{"compound": "CH₃CH* → CH₃* + CH* on Ni/Si-terminated NiSi(111)", "method": "RPBE//rev-vdW-DF2", "forward barrier Ea,fwd, referenced to the adsorbed reactant [eV]": 2.05}
{"compound": "reaction Ir(CH2CHCHCH2)(Cp)* + O* → Ir(CH2CHCCH2)(Cp)* + OH* on Ir(111)", "method": "harmonic transition-state theory on RPBE//rev-vdW-DF2", "remark": "a lower path, on which other bonds change too, may exist; no saddle was found on the path", "log10 of the forward rate coefficient in s⁻¹ per surface site at 200 °C, for unit coverages of the reactants": 7.7, "log10 of the forward rate coefficient in s⁻¹ per surface site at 300 °C, for unit coverages of the reactants": 8.8, "log10 of the forward rate coefficient in s⁻¹ per surface site at 400 °C, for unit coverages of the reactants": 9.6, "log10 kb (s⁻¹ per site, unit coverages) at 300 °C": -8.7}
{"compound": "pair of neutral Lu and W atoms in vacuum", "system": "pair energy minus the sum of the isolated-atom energies, lowest state found", "method": "scalar-relativistic Hartree-Fock", "remark": "not checked against measurements; lacks spin-orbit coupling, which matters here", "interatomic potential at 1.1 Å [eV]": 160.6, "interatomic potential at 1.2 Å [eV]": 101.1, "interatomic potential at 1.3 Å [eV]": 65.02, "interatomic potential at 1.4 Å [eV]": 42.00, "interatomic potential at 1.5 Å [eV]": 27.50, "interatomic potential at 1.6 Å [eV]": 17.89}
{"compound": "ZrN", "space_group": "Fm-3m", "system": "C trapped at a vacancy of Zr, C next to 1 N, host N displaced off the lattice sites, including the vacancy's formation, C taken from CH4 with release of H2, removed Zr referred to the pure element", "method": "DFT-r2SCAN", "remark": "not checked against measurements", "solution energy E_sol excluding zero-point energy [eV]": 6.92, "E_sol (with ZPE) [eV]": 6.40}
{"compound": "Ru", "space_group": "P63/mmc", "system": "free-standing 0.7 nm thick (10-10) film, 6 atomic layers, both faces Ru-terminated and cut 0.78 Å above the next layer, with 8.7 Cl atoms/nm² adsorbed in an ordered layer on the top face", "method": "DFT-r2SCAN", "remark": "magnetic here, unlike the bulk, perhaps spuriously", "adsorbate height h_Cl measured from the film's topmost atom [Å]": 1.94, "shortest Cl(ads)–Ru interatomic distance [Å]": 2.36, "shortest distance from adsorbed Cl to Cl [Å]": 2.71}
{"compound": "interstitial H in amorphous In-Ga-Zn oxide (In:Ga:Zn = 1:2:1)", "system": "mean over sites", "method": "DFT-r2SCAN", "remark": "a learned potential made the glass; not checked against measurements", "lowest barrier for a single proton hop to another O in the +1 charge state [eV]": 0.76}
{"compound": "gas-phase dissociative ionization e⁻ + MoO2Cl(NMe2) → MoO2(NMe2) + Cl⁺ + 2 e⁻", "method": "r2SCAN-D4//ωB97X-D3(BJ)", "remark": "not checked against measurements", "thermochemical threshold Eth(0 K) [eV]": 17.51}
{"compound": "the gas-phase reaction SiH3(NEt2) + H2O → SiH3(OH) + HNEt2", "method": "PBE0-D3(BJ)", "remark": "not checked against measurements; the barrier from the reactants' complex may be much higher", "ΔH‡ (298 K), one step, relative to separated reactants [kJ/mol]": 55.4, "entropy of activation at 298 K and 1 bar (elementary step, from separated reactants) [J/(mol K)]": -169}
{"compound": "hydroxylated monoclinic ZrO2(-111), with 4.5 bridging OH per nm²", "system": "reaction O-H* + Zr(NMe2)4 → O-Zr(NMe2)3* + HNMe2 (Zr(NMe2)4 = tetrakis(dimethylamido)zirconium) at a full inhibitor layer of (dimethylamino)trimethylsilane (bound by SiMe3(NMe2) + H* → SiC3H9* + C2H7N; 3.0 per nm²), less one molecule per cell,, 1.33 nm² cell, gas at 10 Pa", "method": "transition-state theory on ωB97M-V//r2SCAN+rVV10", "remark": "not checked against measurements; with estimated vibrations", "Arrhenius-form activation energy for release of the gaseous product from the surface at 250 °C [eV]": 0.74, "log10 of the desorption rate constant of the gaseous product in s⁻¹ at 250 °C": 11.7}
{"compound": "a C vacancy near the interface of SiO2 on the polar faces of 4H-SiC", "system": "3.8 Å into the 4H-SiC from interface 1, the Si face, (0001), of 4H-SiC against SiO2, at a site bonded to 4 Si", "method": "HISS", "remark": "one site in one model; the same calculation in HSE06 missed its lab check", "U_eff (q = +1) [eV]": 0.23, "U_eff (q = 0) [eV]": 1.07, "U_eff (q = -1) [eV]": 0.00}
{"compound": "isolated Hf⁰–Hf⁰ atom pair", "system": "different orbitals for different spins, lowest state found", "method": "scalar-relativistic ωB97M-V", "remark": "unlike r2SCAN's", "net number of unpaired electrons at 0.45 Å": 2, "net number of unpaired electrons at 0.8 Å": 0.00, "net number of unpaired electrons at 1.4 Å": 2, "net number of unpaired electrons at 1.5 Å": 2, "net number of unpaired electrons at 1.6 Å": 2}
{"compound": "SiBr₂I* → SiBrI* + Br* on the Si-terminated Mo₃Si(110) surface", "method": "harmonic transition-state theory on optB88-vdW//rev-vdW-DF2", "remark": "the same calculation in rev-vdW-DF2 missed its lab check on barriers", "log10 k_fwd (s⁻¹) at 200 °C": 10.2, "log10 k_fwd (s⁻¹) at 300 °C": 10.6, "log10 k_fwd (s⁻¹) at 400 °C": 11.0, "log10 kb (s⁻¹ per site, unit coverages) at 300 °C": 11.3}
{"compound": "β-Si₃N₄", "space_group": "P6₃/m, hexagonal", "system": "interstitial H, net charge -1 e", "method": "DFT-PBEsol", "remark": "its small supercell probably lowers the symmetry", "d(H–N) for the 4th nearest N atom [Å]": 2.12, "k_stretch(H–N) for the 4th nearest N [eV/Å²]": 3.5, "d(H–N) for the 5th nearest N atom [Å]": 2.13, "k_stretch(H–N) for the 5th nearest N [eV/Å²]": 4.4, "3rd shortest H–Si interatomic distance [Å]": 2.25, "H–Si bond-stretching force constant k (3rd closest Si atom) [eV/Å²]": -0.3}
{"compound": "Cl atom elimination from SeCl₃ upon gas-phase electron capture to leave the SeCl₂⁻ anion", "method": "CCSD(T)//ωB97X-D3(BJ)", "remark": "not checked against measurements", "thermochemical threshold Eth(0 K) [eV]": -1.42}
{"compound": "the bcc Mo(110) / 3.5 O atoms per nm² / bcc W(110) junction", "system": "listed from the bottom up, strained by up to 0.3%, close-packed rows parallel", "method": "LAK + Landauer transport", "remark": "the same calculation in r2SCAN missed its lab check on sharp joins of pure metals; an idealized interface", "AR [fΩ m²]": 0.745, "mean reflection coefficient for electrons arriving from the bottom Mo layer [%]": 53.0, "mean electron reflectivity seen from the upper W [%]": 25.1, "Landauer conductance per unit cross-sectional area [×10¹⁵ S/m²]": 0.5240}
{"compound": "bare tetragonal SrTiO3(001), SrO-ended", "system": "etch step *OH + *OH → *O + H2O(g) (H2O forming from OH and a neighbouring OH; once the site has reacted with 2 HF), 1.21 nm² cell", "method": "HSE06-D3(BJ)//r2SCAN+rVV10", "remark": "not checked against measurements; other bonds change too; the initial surface may have a lower form", "reaction energy to separated products at the most favorable site found [eV]": 1.87}
{"compound": "GaN (gallium nitride)", "system": "N vacancy complexed with interstitial H, charge state +2, C_3v symmetry", "method": "DFT-r2SCAN", "remark": "the H fills the vacancy", "mean bond length d_H–Ga from the defect H to its 3 nearest Ga atoms (72-atom host supercell, 1×1×1 k-mesh) [Å]": 2.082, "net integrated spin magnetization [μ_B]": 0}
{"compound": "loss of F from Al(N(CH₃)₂)F* to form Al(N(CH₃)₂)* and F* on the mixed Al/Ir termination of IrAl(110)", "method": "harmonic transition-state theory on optB88-vdW//rev-vdW-DF2", "remark": "the same calculation in rev-vdW-DF2 missed its lab check on barriers", "log10 k_fwd (s⁻¹) at 200 °C": 0.6, "log10 k_fwd (s⁻¹) at 300 °C": 2.9, "log10 k_fwd (s⁻¹) at 400 °C": 4.6, "log10 kb (s⁻¹ per site, unit coverages) at 300 °C": 11.9}
{"compound": "the gas-phase dissociative ionization e⁻ + RhFCl → RhF⁺ + Cl + 2 e⁻", "method": "CCSD(T)//ωB97X-D3(BJ)", "remark": "not checked against measurements", "thermochemical threshold Eth(0 K) [eV]": 12.68}
{"compound": "missing oxygen atom in amorphous In-Ga-Zn oxide with In, Ga and Zn in the atomic ratio 1:1:2", "system": "162-atom supercell, sample 3", "method": "HSE06 (relaxed in HSE06) + transition-state theory with r2SCAN prefactors", "remark": "a learned potential made the glass; not checked against measurements", "trap-limited defect diffusivity at 100 °C as log10(D in cm²/s), EF at the CBM, trapping in charge state 0": -20.5, "trap-limited defect diffusivity at 200 °C as log10(D in cm²/s), EF at the CBM, trapping in charge state 0": -16.1, "trap-limited defect diffusivity at 300 °C as log10(D in cm²/s), EF at the CBM, trapping in charge state 0": -13.3, "trap-limited defect diffusivity at 400 °C as log10(D in cm²/s), EF at the CBM, trapping in charge state 0": -11.4}
{"compound": "the reaction Co(iPr-amd)2(g) + 2 SiH4(g) → CoSi2(s) + 2 CH3CCH(g) + 4 CH3CN(g) + C2H4(g) + 9 H2(g)", "system": "iPr-amd: N,N'-diisopropylacetamidinate", "method": "r2SCAN+rVV10//rev-vdW-DF2", "remark": "this method missed its lab check, putting depositions too far uphill", "electronic energy change of the reaction, ΔE [eV]": 10.37, "free energy of reaction, ΔGr, at 200 °C and a partial pressure of 1 bar for each gas [eV]": -0.41, "free energy of reaction, ΔGr, at 300 °C and a partial pressure of 1 bar for each gas [eV]": -2.28, "free energy of reaction, ΔGr, at 400 °C and a partial pressure of 1 bar for each gas [eV]": -4.16}
{"compound": "(2×1)-reconstructed Si(100) surface with each dimer atom capped by one F", "system": "reacted HfCl4 (split into Cl3FHf (with F from the slab, on F) and Cl (on Si)), at a coverage of 0.85/nm²", "method": "r2SCAN on r2SCAN+rVV10 geometries", "remark": "other products may be lower", "adsorbate-induced VL shift vs. the surface before adsorption [eV]": 0.15}
{"compound": "amorphous In-Ga-Zn oxide (In:Ga:Zn = 1:3:6)", "system": "Zn atom (bonded to 4 O at 1.90 to 2.01 Å), defect-free, quenched sample 2", "method": "DFT-r2SCAN", "remark": "such values missed their lab check; a learned potential made the glass", "⁶⁷Zn NQCC (C_Q) [MHz]": 18.0, "electric field gradient asymmetry parameter": 0.58}
{"compound": "NH₂O⁻ attack on cluster-modeled low-k organosilicate (SiF₃-CH₃) in water with Si-C bond rupture", "system": "extra explicit waters: 3, etchant: 1 M, mechanism: associative", "method": "LC-ωPBE-D3(BJ)/SMD//B3LYP-D4", "remark": "this method missed its lab check; the change with temperature is unreliable", "log10 of the Eyring rate constant per bond (s⁻¹) at 80 °C and 1 M etchant": -6.2}
{"compound": "hydroxylated monoclinic-phase HfO₂ (-111), OH site density 2.3 per nm² terminal plus 2.3 per nm² bridging", "system": "reaction O-H* + O-ZnEt* → (O)2Zn* + C2H6 (later ligand exchange; following O-H* + ZnEt2 → O-ZnEt* + C2H6; the grafted Zn is bonded to one O and one OH of the surface), 1.31 nm² simulation cell", "method": "transition-state theory on r2SCAN+rVV10", "remark": "this method missed its lab check on barriers", "log10 of k in 1/s for the activated step at a temperature of 100 °C": -9.2, "log10 of k in 1/s for the activated step at a temperature of 200 °C": -4.6, "log10 of k in 1/s for the activated step at a temperature of 300 °C": -1.6, "log10 of k in 1/s for the activated step at a temperature of 400 °C": 0.4}
{"compound": "HfAl₂O₅ (amorphous)", "system": "reaction Al-O + NH3 → Al-NH2 + H-O of one molecule with one Al-O bond, at one 1.79 Å bond picked as typical, with the attacked Al bonded to 4 O, and the leaving O to 1 Al and 2 Hf at angles of 120° and 128° to the bond, with the molecule beside it, before it reacts", "method": "r2SCAN+rVV10", "remark": "a learned potential made the glass; other bonds change too", "Bader atomic charge Q of the attacked aluminum centre [e]": 2.50, "leaving O Bader charge [e]": -1.45, "AIM charge on the nitrogen atom from the reactant molecule [e]": -1.38, "AIM charge on the hydrogen atom being transferred [e]": 0.46}
{"compound": "H–N bond cleavage in adsorbed NH, leaving H* and N*, on Ti₅Si₃(0001) with mixed Si/Ti termination", "method": "optB88-vdW//rev-vdW-DF2", "remark": "the same calculation in rev-vdW-DF2 missed its lab check; the program warned about an electronic state", "forward barrier Ea,fwd, referenced to the adsorbed reactant [eV]": 1.01}
{"compound": "TiN(100) (clean surface)", "system": "reaction [C6H5S]* + Ru(EtCp)2 → EtCp* + [C6H5S]Ru(EtCp) (Ru(EtCp)2 = bis(ethylcyclopentadienyl)ruthenium) at a full inhibitor layer of benzenethiol (bound by PhSH → C6H5S* + ½ H2; 2.8 per nm²), less one molecule per cell,, 1.78 nm² periodic slab model", "method": "optB88-vdW//r2SCAN+rVV10", "remark": "not checked against measurements; a lower path may exist; from a constrained structure, not a true saddle", "energy of the transition state with respect to the separated reactants [eV]": 1.93}
{"compound": "phosphosilicate glass (PSG) with P:Si = 1:8 (Si₃₂P₄O₇₄ model)", "system": "reaction P-O + HCl → P-Cl + H-O of one molecule with one P-O bond, after reaction at one typical site with bond length 1.57 Å, attacked P bound to 4 O, leaving O bound to 1 P and 1 Si with a bond angle of 134°", "method": "r2SCAN+rVV10", "remark": "the glass is a bond-switching model", "Bader atomic charge Q of the attacked phosphorus centre [e]": 3.58, "leaving O Bader charge [e]": -1.47, "AIM charge on the chlorine atom from the reactant molecule [e]": -0.62, "AIM charge on the hydrogen atom being transferred [e]": 0.67}
{"compound": "the gas-phase silylation Nb(CH3)3Cl2 + SiH4 → Nb(SiH3)(CH3)2Cl2 + CH4", "method": "transition-state theory with Eckart tunneling on r2SCAN-D4//ωB97X-D3(BJ)", "remark": "not checked against measurements", "log10 rate constant (cm3 molecule-1 s-1, 100 °C, high-P limit)": -28.5, "log10 rate constant (cm3 molecule-1 s-1, 200 °C, high-P limit)": -25.3, "log10 rate constant (cm3 molecule-1 s-1, 300 °C, high-P limit)": -23.2, "log10 rate constant (cm3 molecule-1 s-1, 400 °C, high-P limit)": -21.7}
{"compound": "Si₂H₆ on (CH₃)₃CN-precovered Mo(110) (1.7 (CH₃)₃CN/nm²)", "system": "periodic surface cell of 1.75 square nanometres", "method": "rev-vdW-DF2", "remark": "an adsorbed state may be short-lived; only a state on top of the layer, and a chemisorbed one may have been missed; it may split as it lands", "net charge of the adsorbed species by Bader analysis [e]": -0.01, "adsorption-induced work function change [eV]": 0.06, "harmonic ν_max of the adsorbate [cm-1]": 2162}
{"compound": "alpha-quartz SiO₂", "system": "Si-site B complexed with O-site S, charge +2, C1 symmetry, local vibrational mode: the highest of 2", "method": "DFT-r2SCAN", "remark": "its lab check passed, but had no case like this", "wave number within the harmonic approximation [cm-1]": 1486, "mode wavenumber in the harmonic approximation (defect B as B-10 rather than B-11) [cm-1]": 1533}